crystal & system & functional & remark & distance from Rh to its nearest neighbor [angstrom] \\
\hline
added Rh atom in a-Na2Si2O5 & charge state +1, averaged over the lowest-energy site in each cell & DFT-r2SCAN & this method missed its lab check; a learned potential made the glass & 2.04 \\
additional rhodium atom in an a-C:H matrix with 36 atomic percent hydrogen & charge state +1, averaged over the lowest-energy site in each cell & DFT-r2SCAN & this method missed its lab check; the glass is a bond-switching model & 2.08 \\
an extra Rh atom in amorphous SiO2 of ordinary density, built by bond switching & charge 0, mean over cells' lowest sites & DFT-r2SCAN & this method missed its lab check; the glass is a bond-switching model & 1.99 \\
added Rh atom in a-Al2SiO5 & charge state -1, averaged over the lowest-energy site in each cell & DFT-r2SCAN & this method missed its lab check; a learned potential made the glass & 2.05 \\